{"formula": "Al(100)/MoN(101̄0) interface", "xc": "r2SCAN+rVV10", "work of separation [J/m²]": 3.28, "minimum distance across the interface d_min [Å]": 1.97, "work function difference (Al minus MoN) [eV]": -0.0730}
{"formula": "AlP(111)B/TeO₂(110) interface, fit 2", "xc": "r2SCAN+rVV10", "work of separation [J/m²]": 1.70, "minimum distance across the interface d_min [Å]": 1.74, "interface dipole [eV]": 1.15}